* MgHgSi2P4 (I-4): PBEsol formation energy from the elements -0.3 eV per atom
* NaCu3O2 (#3): N12 formation energy from the elements -0.6 eV per atom
* Sc3CoAl3Sn2 (P-62m): HSE06 formation energy from the elements -0.6 eV per atom
* HfTi2Cu2NiAl3 (Amm2): AM05 formation energy from the elements -0.4 eV per atom
* ZrTiWSi6 (#3): PBEsol formation energy from the elements -0.6 eV per atom
* MgTiF6 (Fm-3m): PET-MAD-S 1.6 (machine-learned potential) formation energy from the elements -3.8 eV per atom
* MgTeSe4 (#13): r2SCAN formation energy from the elements -0.3 eV per atom
* Sc2Cl2I3Br (#1): LDA formation energy from the elements -1.9 eV per atom
* SrPbTe2 (#166): r2SCAN formation energy from the elements -1.3 eV per atom
* Zn2TiGeO6 (#146): rev-vdW-DF2 formation energy from the elements -2.1 eV per atom
* Ni3SbSn2 (P6/mmm): r2SCAN formation energy from the elements -0.1 eV per atom
* Sc2GeS (R-3m): PET-OMAD-S (machine-learned potential) formation energy from the elements -1.4 eV per atom
* HfGe (#63): AM05 formation energy from the elements -0.7 eV per atom
* InGaNBi (#156): PBEsol formation energy from the elements 0.2 eV per atom
* hafnium indium carbide (#160): PBEsol formation energy from the elements -0.7 eV per atom
* Sn2CuO2Cl2 (#12): r2SCAN (remark: doubtful: it includes the strain energy of another functional's geometry) formation energy from the elements -1.1 eV per atom
* Ag2HgGeS2Te2 (#42): r2SCAN formation energy from the elements -0.2 eV per atom
* KSbTe2 (#99): BEEF-vdW formation energy from the elements -0.4 eV per atom
* MgZn2Hg2Te5 (#44): MACE-MPA-0 (machine-learned potential) formation energy from the elements -0.4 eV per atom
* La5SbP4 (Immm): PBEsol formation energy from the elements -1.5 eV per atom
* Sn2PtSe3S3 (#1): rVV10 formation energy from the elements -0.4 eV per atom
* Hf2TiGeC4 (#156): WC formation energy from the elements 0.0 eV per atom
* TaVGe (#139): optB88-vdW (remark: doubtful: it includes the strain energy of another functional's geometry) formation energy from the elements -0.3 eV per atom
* SnPb5Si2 (#82): SOGGA (remark: doubtful: it includes the strain energy of another functional's geometry) formation energy from the elements 0.4 eV per atom
* CsZnAs (#187): PBEsol formation energy from the elements -0.4 eV per atom
* AlIn2GaPSb3 (#6): MACE-MPA-0 (machine-learned potential) formation energy from the elements -0.1 eV per atom
* TaRh4Al5 (P4/mmm): r2SCAN+rVV10 (remark: doubtful: it includes the strain energy of another functional's geometry) formation energy from the elements -1.0 eV per atom
* Li4OI2 (#139): r2SCAN formation energy from the elements -1.7 eV per atom
* Mn2RuSi (#47): RPA@PBEsol (remark: doubtful: it includes the strain energy of another functional's geometry) formation energy from the elements -0.3 eV per atom
* Ba2ZnO3 (#71): r2SCAN formation energy from the elements -2.1 eV per atom
* IrCuAl2 (#225): RPA@r2SCAN formation energy from the elements -0.6 eV per atom
* Ti2CuAl (#47): PET-OMAD-S (machine-learned potential) formation energy from the elements -0.2 eV per atom